First-principles data

* Ti5Co6Nb in Cmmm, orthorhombic, P = 4 GPa: DFT (PBEsol) net moment 0.36 μB/atom
* CrMn2S6 in C2/m, monoclinic: rev-vdW-DF2 net moment 0.89 μB/atom
* BaCo2Ge in P63/mmc, at 3 GPa: DFT (PBEsol) (remark: doubtful) net moment 0.33 μB/atom
* U2N2S in P-3m1, trigonal: HSE03 net moment 0.80 μB/atom
* NiO in R-3m: PBEsol+SOC net moment 0.00 μB/atom
* Co2RhNiMg4Sb4 in I222, orthorhombic: LDA (VWN) net moment 0.12 μB/atom
* Co4IrTa in F-43m, cubic: mBEEF net moment 1.15 μB/atom
* HfVPt2Se8 in P2/m, spins alternating (001) planes: r2SCAN+D3(BJ) net moment 0.00 μB/atom